Calculated properties

We ran r2SCAN on La2 Pt1 in Cmc21 and found that its atomic volume is 30.1 Å³/atom.
We ran r2SCAN on Ga2 Mn1 Sc3 in Cmmm and found that its atomic volume is 18.9 Å³/atom.
We ran r2SCAN on Pt3 Rh1 Sr2 Zn4 in P-4m2 and found that its atomic volume is 19.3 Å³/atom.
We ran r2SCAN on ZrAuSb2 in Amm2 and found that its atomic volume is 23.0 Å³/atom.